amorphous Ga-Zn oxide (Ga:Zn = 1:2), Zn atom (bonded to 4 O; 3.43 Å from the defect) at an O vacancy (charge 0; the missing O was bonded to 3 Ga; nearest metals Ga at 1.4 Å, Ga at 1.7 Å, Ga at 2.4 Å, Zn at 3.4 Å and Zn at 3.7 Å); DFT-r2SCAN (remark: not checked against measurements; a learned potential made the glass; includes a lasting rearrangement of the glass; with the core hole its sign may differ); initial-state Zn 1s core-level shift (CLS) from the mean Zn binding energy in the defect-free film: -0.09 eV; initial-state Zn 1s core-level binding energy shift relative to the same atom in the defect-free structure: -0.34 eV
As on Si's site near the interface of SiO2 on Si(001) (model 3), z = 1.6 Å into a-SiO2 (z = 0 at interface 2), bonding neighbors: 4 O; DFT-HSE06 (remark: one site in one model; this method missed its lab check); isotropic Si-29 hyperfine coupling constant of the atom with the largest spin density, charge state 0: -653.9 MHz
Pd2Si in P-62m, interstitial He, most stable site, He next to 9 Pd and 2 Si, host Si displaced off the lattice sites; DFT-r2SCAN; shortest He-Pd interatomic distance: 2.42 angstrom; shortest He-Si interatomic distance: 2.52 angstrom; off-center displacement of He from the vacancy at the nearest ideal Si site: 1.75 angstrom
V_O near the orthorhombic Hf0.5Zr0.5O2(100)/amorphous Al2O3 interface, z = 2.3 Å into a-Al2O3 (z = 0 at interface 1), bonding neighbors: 3 Al; DFT-HSE06 (remark: one site in one model); total spin moment in charge state 0: 0.00 μ_B; shortest Al–Al internuclear distance across the vacancy with defect charge q = 0: 2.81 angstrom
reaction HF* → F* + H* on Si-terminated PtSi(011) (axes b < a < c) precovered with 5.7 F per nm², slab cell with a surface area of 1.58 nm²; RPBE//rev-vdW-DF2 (remark: the surface itself rearranges; counts from the reactant's rearranged layer; the top may be too high, as its layer is in a higher form than the reactant's); transition-state energy referenced to the vapour-phase reactant: 1.33 eV; transition-state destabilization relative to the clean surface, both energies referenced to the gas (positive = less stable): 0.98 eV
bare GaN (10-10) substrate, surface Ga atom (bonded to 3 N, and to W of the adsorbate; level with the adsorbate-free surface's top heavy atom) beside intact adsorbed W(CO)6, areal coverage of 1.01 per square nanometer; r2SCAN on r2SCAN+rVV10 geometries (remark: at best metastable, as a reacted form is lower); Q_Bader of Ga (ground state): 1.48 e; atoms-in-molecules (AIM) charge on Ga with the core vacancy present and its charge counted: 1.60 e
the reaction SiCl4* → SiCl3* + Cl* on Ni-terminated δ-Ni2Si(100) (axes b < a < c) precovered with 5.7 CO per nm², 1.05 nm² cell; RPBE//rev-vdW-DF2 (remark: the layer rearranges into a higher form than its reference, and a lower one may exist; any barrier to entering the layer is left out); transition-state energy referenced to the vapour-phase reactant: 1.60 eV
corundum (aluminium oxide), germanium-on-aluminum substitution neighboring a vacant oxygen site, overall spin moment 0 μB when the defect charge is -1, 1 μB when it is -2; HSE06 + one-dimensional multiphonon theory (remark: the carrier changes its orbital on the way; one vibration describes it poorly; such values missed their lab check badly, and real capture can be far faster); direct MPE electron capture cross section at 300 K (initial charge -1): 2.2e-18 cm²; direct MPE electron capture cross section at 150 K (initial charge -1): 1.9e-19 cm²; direct MPE electron capture cross section at 450 K (initial charge -1): 6.7e-18 cm²; direct multiphonon rate coefficient for electron capture at T = 300 K into the defect with initial charge q = -1: 4.1e-11 cm³/s; local Arrhenius activation energy of the electron-capture cross-section σ_n at about 300 K, trap charge -1 before capture: 0.08 eV
gas-phase reaction Ir(Me-amd)(CO)2 + O → Ir(CH3NC(CH2)NCH3)(CO)2 + OH, Me-amd: N,N'-dimethylacetamidinate; transition-state theory with Eckart tunneling on r2SCAN-D4//ωB97X-D3(BJ) (remark: not checked against measurements; overstated, as the saddle lies below the reactants); common logarithm of the high-pressure limiting rate coefficient in cm³ molecule⁻¹ s⁻¹ at 100 °C: -9.2; common logarithm of the high-pressure limiting rate coefficient in cm³ molecule⁻¹ s⁻¹ at 200 °C: -9.2; common logarithm of the high-pressure limiting rate coefficient in cm³ molecule⁻¹ s⁻¹ at 300 °C: -9.2; common logarithm of the high-pressure limiting rate coefficient in cm³ molecule⁻¹ s⁻¹ at 400 °C: -9.2
amorphous oxide of In and Zn in the atomic ratio 1:1, O atom (bonded to 2 In and 2 Zn; 3.62 Å from the defect) at an O vacancy with one H 2.0 Å away (charge -1; as H on metal; the missing O was bonded to 3 In and 1 Zn; the metals nearest to the vacant site are Zn at 1.5 Å, In at 2.0 Å, In at 2.3 Å, In at 2.8 Å and In at 3.0 Å); LAK on r2SCAN geometries (remark: such values missed their lab check; a learned potential made the glass; it may ionize in a larger cell; metals trap two of the electrons, and in HSE06 such forms are almost never as stable as charge +1); ¹⁷O NMR quadrupolar coupling parameter C_Q: 4.00 MHz
amorphous indium gallium zinc oxide with an atomic ratio of In:Ga:Zn = 5:1:6, Zn atom (bonded to 4 O; 2.45 Å from the defect) at interstitial H (charge +1; as a hydroxyl; nearest metals Zn at 2.4 Å, Zn at 2.4 Å, In at 2.6 Å, Ga at 2.7 Å and In at 2.9 Å); HSE06 on r2SCAN geometries (remark: such values missed their lab check; a learned potential made the glass); C_Q (e²qQ/h) of ⁶⁷Zn: -15.5 MHz
amorphous oxide of In and Ga in the atomic ratio 1:5, Ga atom (bonded to 4 O; to 5 O without the defect; 2.59 Å from the defect) at interstitial H (charge -1; as a hydroxyl; nearest metals Ga at 2.3 Å, Ga at 2.5 Å, Ga at 2.6 Å, Ga at 2.7 Å and Ga at 2.7 Å); HSE06 on r2SCAN geometries (remark: such values missed their lab check; a learned potential made the glass; metals trap two of the electrons, and in HSE06 such forms are almost never as stable as charge +1; includes a lasting rearrangement of the glass); ⁷¹Ga NMR quadrupolar coupling parameter C_Q: -15.4 MHz
amorphous oxide of In and Zn in the atomic ratio 5:1, O atom (bonded to 4 In; 3.42 Å from the defect) at interstitial H (charge -1; as H on metal; nearest metals In at 1.8 Å, In at 2.1 Å, In at 2.8 Å, In at 3.1 Å and In at 3.2 Å); LAK on r2SCAN geometries (remark: such values missed their lab check; a learned potential made the glass; usually not the lowest form at this charge); ¹⁷O NMR quadrupolar coupling parameter C_Q: 1.34 MHz
monoclinic zirconium oxide in P21/c, carbon-on-oxygen substitution, O site, CN = 3 (Zr), d_avg = 2.09 Å, M = 0 μB (q = +4), 1 μB (q = +3); DFT-HSE06 (remark: it has rearranged away from the named sites; the host also self-traps holes; such barriers missed their lab check, and real ones can be far lower); classical h⁺ capture barrier (CCD curve crossing, q_initial = +3): 0.38 eV; Marcus hole-capture barrier, q = +3: 0.37 eV
clean (0001) surface of cobalt, surface Co atom (bonded to 9 Co, and to F of the adsorbate; 0.2 Å above the adsorbate-free surface's top heavy atom; one of 2 alike) beside intact adsorbed HfF4, areal coverage of 1.19 per square nanometer; r2SCAN ΔSCF on r2SCAN+rVV10 geometries (remark: its lab check passed, but had no case like this; its calibration, in a metal, may not carry over; about the mean of a spin-split line); binding energy of the Co 2p3/2 photoemission line (zero at the Fermi level, calibrated using one measured line): 778.33 eV
gas-phase abstraction Rh(EtCp)(chd) + OH → Rh(cyclo[C(CH2CH2)CHCHCHCH])(chd) + H2O, chd: 1,3-cyclohexadiene; r2SCAN-D4//ωB97X-D3(BJ) (remark: the same calculation in ωB97M-V missed its lab check on activation energies); activation enthalpy at 298 K relative to the separated reactants on the doublet surface: -37.0 kJ/mol